Simulation summary

r2SCAN+rVV10 run on AcBr3 (P63/m) finished: 1D u_rms(Ac) at 0 K = 0.034 Å, 1D u_rms(Br) at 0 K = 0.047 Å
r2SCAN+U run on ZnNiFe4O8 (zinc nickel iron oxide) (R3m, #160) finished: 1D u_rms(Zn) at 0 K = 0.040 Å, 1D u_rms(Ni) at 0 K = 0.042 Å, 1D u_rms(Fe) at 0 K = 0.039 Å, 1D u_rms(O) at 0 K = 0.053 Å
DFT (r2SCAN) run on Zr4Pt2N (Fd-3m) finished: 1D u_rms(Zr) at 0 K = 0.035 Å, 1D u_rms(Pt) at 0 K = 0.032 Å, 1D u_rms(N) at 0 K = 0.054 Å
DFT (r2SCAN) run on TaCo2B4 (tantalum cobalt boride) (Immm, #71) finished: 1D u_rms(Ta) at 0 K = 0.024 Å, 1D u_rms(Co) at 0 K = 0.036 Å, 1D u_rms(B) at 0 K = 0.053 Å